Computed values

1. PtO2 [P63mc], N on O's site, site 2b at 1/3 2/3 0.39: r²SCAN+rVV10 with HSE06 band edges E_ZPL (hole capture, initial charge -1) 1.90 eV, lattice relaxation energy for hole capture by the -1 charge state 0.31 eV, mean phonon energy of the q → q + 1 hole-capture transition with q = -1 62 meV, Huang–Rhys factor S (lower bound, hole capture, q = -1) 5.1, classical activation barrier to radiationless hole capture at a centre of charge -1 1.99 eV, emission maximum assuming radiative hole capture by a center of charge -1 1.58 eV
2. MgCd3O4 [P-43m], O monovacancy (V_O): DFT-HSE06 (remark: further charges may be stable) E(2+/0) - E_VBM 1.33 eV, E_CBM - E(2+/0) 0.50 eV
3. Cu2HfTe2Se [C2/m], Cu vacancy, site 4i at 0.29 0 0.58, in the growth that favours it most: r²SCAN with HSE06 band edges formation energy (E_F = E_g/2) -0.03 eV
4. HgZn3Se4 [Pmn21], Li on Zn's site, site 4b at 0.25 0.34 0.49, in the growth that favours it most: r²SCAN+rVV10 with HSE06 band edges E_f(q = +1, E_F = E_VBM) 1.22 eV, E_f(q = 0, E_F = E_VBM) 0.85 eV, E_f(q = -1, E_F = E_VBM) 0.91 eV
5. Cu2B2SeS3 [C2], N-on-Se substitution (N_Se): r²SCAN with HSE06 band edges E(0/1-) - E_VBM 0.09 eV, E_CBM - E(0/1-) 2.48 eV
6. ZrMoGe(101) surface [Pnma], terminated by ZrGe over Zr: DFT-r2SCAN shift of the outer Zr atoms toward the vacuum, relative to the slab midplane -0.20 angstrom, shift of the outer Ge atoms toward the vacuum, relative to the slab midplane 0.04 angstrom
7. BiCrO4F [C2/m], (001) surface, ending in O over CrO: DFT-r2SCAN shift of the outer O atoms toward the vacuum, relative to the slab midplane -0.16 angstrom
8. VAl0.75Pt2.25 [I4/mmm], random solid solution: DFT-r2SCAN average V–Al nearest-neighbor distance 2.82 angstrom, average V–Pt nearest-neighbor distance 2.74 angstrom, mean nearest-neighbour Al–Al distance 2.86 angstrom, average Al–Pt nearest-neighbor distance 2.66 angstrom, mean nearest-neighbour Pt–Pt distance 2.81 angstrom